First-principles data

## α-tin monoxide, dilute solid solution of antimony
r2SCAN+rVV10 results
remark: it replaces Sn; with a chemical potential of 0.0 eV for the replaced atom
heat of solution from its element: 1.24 eV

## CdZnTe2 in Cm, interstitial Cd, in the growth that favours it most
r2SCAN+rVV10 with HSE06 band edges results
formation energy with Fermi level in mid gap: 1.64 eV

## alpha-gallium phosphate, Zn(Ga) center, in the growth that favours it most
r2SCAN with HSE06 band edges results
remark: further charges may be stable
formation energy with Fermi level in mid gap: 0.47 eV

## BaIr2B2 (103) in I4/mmm, no. 139, terminated by Ir over B
DFT (r2SCAN) results
work function: 3.32 eV

## KBaAsO4 (100) in Pnma, no. 62, terminated by Ba (out of BaO) over O (out of BaO), K, O, 2 O, As, As, 2 O, O, K, BaO, BaO and K, from the bulk band edges
DFT (r2SCAN) results
ionization potential: 4.72 eV

## BaGa2Se4 in Cccm, (011) surface, ending in 2 Se over BaGa2, from the bulk band edges
hybrid DFT (HSE06) results
electron affinity: 3.60 eV

## LiEuSb (101) in Pnma, no. 62, terminated by Sb over 2 Eu
r2SCAN+rVV10 results
tensile surface stress averaged over directions: 0.3 N/m

## ordered inverse spinel zinc orthostannate in P4122, no. 91, F(O) center, site 8d at 0.01 0.26 0.76, in the growth that favours it most
r2SCAN with HSE06 band edges results
formation energy with Fermi level at valence band top (charge +1): -2.54 eV
formation energy with Fermi level at valence band top (charge 0): 0.69 eV